Simulation summary

MgLaPd2Zn [I-4m2]; HSE06; average DOS within approximately ±0.2 eV of the Fermi level: 0.412 states/eV per atom
BaPbUCoO6 [F-43m]; PBEsol (remark: doubtful); average DOS within approximately ±0.4 eV of the Fermi level: 0.568 states/eV per atom; spin polarization near E_F: -50.96 %
ordered Sn0.5Ge0.25Si0.25 [Pm], Bi_{Sn} defect (site 4 of 6), sublattice concentration 1/12; HSE06; average DOS within approximately ±0.4 eV of the Fermi level: 0.129 states/eV per atom
TiNb3S6 [P6322], N_{S} defect, sublattice concentration 1/24; r²SCAN; average DOS within approximately ±0.4 eV of the Fermi level: 0.210 states/eV per atom; spin polarization near E_F: 48.47 %; total spin magnetic moment of the cell: 3.055 μ_B; maximum local spin moment: 0.835 μ_B
ZrVMo2N4 [P2/m]; HSE06; volume per atom: 10 Å3/atom
HoNi2Ge2 [I4/mmm]; r²SCAN (remark: not the ground state; doubtful: the cell isn't fully relaxed); average DOS within approximately ±0.2 eV of the Fermi level: 3.353 states/eV per atom; spin polarization near E_F: -80.94 %; maximum local spin moment: 3.664 μ_B
La2Rh5B4 [Fmmm]; MACE-MPA-0 (machine-learned potential); heat of formation: -0.7 eV/atom
LaRhGa [P4/nmm], Zn_{Ga} defect, sublattice concentration 1/8; PBEsol; ΔE_sub: 0.8 eV
Na3SeH [Pm-3m]; r²SCAN; calculated bandgap energy: 3.6 eV
TiNi2Si2 [P4/nmm], (100)-oriented surface, 5.4-Å-thick slab; PBEsol; work function: 4.4 eV
In3Ga3P2As4 [P1], neutral As vacancy (site 3 of 4), 24-atom cell, from the pure elements; PET-MAD-S 1.6 (machine-learned potential); defect formation enthalpy ΔH_f: 2.2 eV
Hf2TiV2S10 [P-3m1], Fe_{V} defect, sublattice concentration 1/6; HSE06; total spin magnetic moment of the cell: 9 μ_B; maximum local spin moment: 3.714 μ_B
Nb3Mo3CoAl [R3], Pd_{Co} defect, sublattice concentration 1/4; PBEsol; average DOS within approximately ±0.4 eV of the Fermi level: 1.060 states/eV per atom; spin polarization near E_F: -0.24 %; total spin magnetic moment of the cell: 5.227 μ_B; maximum local spin moment: 1.004 μ_B
LaRhSn3 [I4mm], neutral V_{Sn} defect (9-fold site), 25-atom supercell; r²SCAN; average outward displacement of the defect's nearest neighbors: -0.096 Å; largest displacement magnitude among host-lattice atoms: 0.174 Å
Co3B2O6 kotoite, Fe_{Co} defect (site 1 of 2), sublattice concentration 1/12; HISS (remark: not the ground state; doubtful: the cell isn't fully relaxed); calculated widest band gap in the vicinity of the Fermi level: 4.492 eV; calculated energy gap between occupied and unoccupied states: 4.492 eV; total spin magnetic moment of the cell: 37 μ_B; maximum local spin moment: 3.604 μ_B
La2Ir3PdAl4 [P-4m2], neutral Pd_{La} defect, 40-atom supercell; r2SCAN+SOC; average DOS within approximately ±0.4 eV of the Fermi level: 0.521 states/eV per atom
Ca3Ag8Ga [Cm], neutral Ga-on-Ca antisite (next to 12 Ag and 4 Ca), 36-atom cell; r²SCAN; average DOS within approximately ±0.4 eV of the Fermi level: 0.391 states/eV per atom
MoSTe [P3m1]; r2SCAN+rVV10; calculated energy gap between occupied and unoccupied states: 0.000 eV
YMoN3 [Pmc21], (110)-oriented surface, 12.1-Å-thick slab; LDA; ionization potential (IP): 6.3 eV
Ba2YInAg2S2Se4 [C2/m]; PBEsol; heat of formation: -1.3 eV/atom
PdNiZnIn [F-43m]; MACE-MPA-0 (machine-learned potential); minimum optical phonon frequency ω_min at the Γ point (imaginary modes negative): 119.4 cm⁻¹
HfTi5In6 [Immm], (001)-oriented surface, 19.0-Å-thick slab; HSE12 (remark: doubtful: it includes the strain energy of another functional's geometry); E_surf: 1.5 J/m^2
Sc3ZrSb2 [P-4m2], neutral Zr interstitial, 24-atom cell; PBEsol (remark: doubtful: a label or description may not fit the structure that was computed); average DOS within approximately ±0.4 eV of the Fermi level: 0.906 states/eV per atom
Hf4RuRh3 [I4/mmm]; r²SCAN; cell parameter a: 4.531 Å; lattice parameter c: 13.35 Å; ρ_calc: 13.62 g/cm3; nearest-neighbor distance averaged over all atoms: 2.786 Å; shortest nearest-neighbor distance: 2.777 Å
Al2SiTe [I-42d], (110)-oriented surface, 10.5-Å-thick slab; PBEsol; ionization potential (IP): 4.9 eV
Fe6PtPdNi2 [P4mm], (110)-oriented surface, 5.6-Å-thick slab; PBEsol; calculated bandgap energy: 0.0 eV
OsO2Cl2, neutral Cl_{Os} defect in a sheet, 20-atom supercell; PBEsol; work function: 6.9 eV
NbSeTe [R3m]; rVV10; incompressibility: 42 GPa
Co4CuSe8 [F-43m]; MACE-MPA-0 (machine-learned potential); volume per atom: 20 Å3/atom
WAl5 [P6322], Mg_{W} defect, sublattice concentration 1/8; PBEsol; ΔE_sub: 2.0 eV
Fe2Co [P-6m2], (11-20)-oriented surface, 7.3-Å-thick slab; HSE06 (remark: doubtful: the cells may differ in a second way, such as a distortion that only some of them made, so their differences needn't come from the stated change); average DOS within approximately ±0.2 eV of the Fermi level: 0.342 states/eV per atom; spin polarization near E_F: -14.29 %; maximum local spin moment: 3.257 μ_B
MgScCu2 [P63/mmc]; PET-OMat-S (machine-learned potential); VRH shear modulus G: 28.27 GPa; isotropic Young's modulus in the Voigt–Reuss–Hill (VRH) scheme: 75.59 GPa; elastic constant C11: 112.2 GPa; elastic constant C12: 62.37 GPa; elastic constant C13: 50.96 GPa; elastic constant C33: 143.4 GPa